DFT results

Ge8Pb3Si3 in Cm, monoclinic
functional: PBE
density of states within about 0.4 eV of the Fermi energy: 0.137 states/eV per atom

Mg2PbP2 in P-4m2
functional: PW91
density of states within about 0.4 eV of the Fermi energy: 0.406 states/eV per atom

NTi, S substituting for N, 6.25% S doping
functional: PBE
density of states within about 0.4 eV of the Fermi energy: 0.432 states/eV per atom

C3Ge2Si5 in Cm, monoclinic
functional: TPSS
density of states within about 0.4 eV of the Fermi energy: 0.201 states/eV per atom

L12 CuPt3, neutral Cu monovacancy, 32-atom supercell
functional: PBE
density of states within about 0.4 eV of the Fermi energy: 0.896 states/eV per atom

ordered Ta0.5Nb0.5Al3 in C2/m, monoclinic
functional: PBEsol
density of states within about 0.4 eV of the Fermi energy: 0.166 states/eV per atom

CoIrPdNi5Si8 in Pm
functional: r2SCAN
density of states within about 0.4 eV of the Fermi energy: 0.265 states/eV per atom
formation energy referenced to the Pm phases of CoPd2Ni5Si8 and CoIr2Ni5Si8: -3.020 meV atom⁻¹

NOTi2 in R-3m, rhombohedral, neutral B interstitial defect, 28-atom supercell
functional: PBEsol
density of states within about 0.4 eV of the Fermi energy: 0.399 states/eV per atom

HfZrVSe6, sheet
functional: LDA
density of states within about 0.4 eV of the Fermi energy: 0.452 states/eV per atom
spin polarisation near the Fermi level: 70.52 %
maximum local spin moment: 1.191 μB

WN in P63/mmc
functional: r2SCAN+SOC
density of states within about 0.4 eV of the Fermi energy: 0.313 states/eV per atom

AgIrSi2 in Pmn21, orthorhombic, Co substituting for Ir, 25% Co doping
functional: PBEsol
density of states within about 0.4 eV of the Fermi energy: 0.371 states/eV per atom

ZrSnS2Te2 in P3m1, neutral Zr vacancy, 24-atom cell
functional: PBE+D3(BJ)
remark: doubtful: the cell, or its vacuum, may be too small for this result
density of states within about 0.4 eV of the Fermi energy: 0.364 states/eV per atom

C3NbTaTi in P3m1, trigonal
functional: PBEsol
density of states within about 0.4 eV of the Fermi energy: 0.326 states/eV per atom

Te2W in Pmn21, orthorhombic
functional: optB88-vdW
density of states within about 0.4 eV of the Fermi energy: 0.271 states/eV per atom

GePdPtSi in Pm, monoclinic
functional: PBEsol
density of states within about 0.4 eV of the Fermi energy: 0.286 states/eV per atom

ordered Sn0.5Ge0.5 in F-43m, cubic, neutral Sn monovacancy, 32-atom supercell
functional: LAK
density of states within about 0.4 eV of the Fermi energy: 0.292 states/eV per atom